First-principles data

the gas-phase reaction SiMe3(iPr) → SiMe3 + iPr was studied in ωB97M(2)//PBE0-D3(BJ), where its bond dissociation enthalpy at 298 K equals 361.7 kJ/mol. Ti(C2H4)Br3/γ-TiAl(110) (Al-terminated) was studied in rev-vdW-DF2, where its shortest Ti-Al distance (adsorbate Ti, surface Al) equals 2.71 angstrom, its minimum Ti(ads)-Ti(surf) bond distance equals 2.76 angstrom, its shortest Br-Al distance (adsorbate Br, surface Al) equals 2.49 angstrom, its shortest C-Al distance (adsorbate C, surface Al) equals 2.05 angstrom, its maximum Ti-Br bond length within the adsorbate equals 2.69 angstrom and its d(Ti–C) in the adsorbate equals 2.39 angstrom. Within ωB97M-V with measured sublimation enthalpies and rev-vdW-DF2's formation energy of the solid, the reaction NiCp(NO)(g) + 4 SiH3Cl(g) → NiSi2(s) + 1/3 CpH(g) + 2 SiCl2(g) + 2/3 C2H2(g) + HCN(g) + CO(g) + 19/3 H2(g) (remark: this method missed its lab check) is found to have a 298 K reaction enthalpy of 0.92 eV. Within RPBE ΔSCF on r2SCAN+rVV10 geometries, a Ga atom (in CH3Ga; bonded to C, and to 3 Ru of the surface) of reacted GaMe3 (split into CH3Ga (on Ru) and 2 × CH3 (on Ru)) on pristine ruthenium (0001) substrate (surface concentration Γ = 0.99 nm⁻²) (remark: not checked against measurements; other products may be lower) is found to have a core-level Ga 2p3/2 binding-energy shift (relative to Ga bonded to 3 C in gaseous GaMe3, after adding the adsorbate-free surface's work function) of -2.07 eV.